First-principles data

* (110)-oriented monoclinic InSnI3 surface in C2/m, thickness t = 12.9 Å: GGA-PBEsol surface energy σ 0.16 J/m^2
* tetragonal TiNb3MoNi in I4/mmm: SOGGA (remark: doubtful: the cell and its end members may not have kept one structure) ΔE_mix vs. P4/mmm Ti4MoNi and P4/mmm Nb4MoNi -44.84 meV atom⁻¹
* monoclinic La6P5S in C2/m, yttrium-on-lanthanum substitution (site 2 of 2), 1 out of 18: PET-MAD-S 1.6 (machine-learned potential) substitutional energy 0.14 eV
* orthorhombic MoW2O8 in Amm2: r2SCAN+rVV10 density of states within about 0.4 eV of the Fermi energy 0.294 states/eV per atom
* orthorhombic CsRb3Ca2H8 in Amm2: r²SCAN cell volume per atom 21.8 Å3/atom
* (11-20)-oriented trigonal NaNiO6I surface in P312, thickness t = 9.9 Å: HISS net magnetic moment μ 0.11 μB/atom
* full-Heusler Co2FeAl, arsenic-on-aluminum substitution, 1 out of 8: PBEsol+DMFT largest lasting magnetic moment of any d shell in the paramagnetic regime 2.554 μ_B, maximum short-time (τ = 0) d-shell moment 2.762 μ_B
* monoclinic Co2Hf3Si4 in C2/m: HSE density of states within about 0.4 eV of the Fermi energy 0.376 states/eV per atom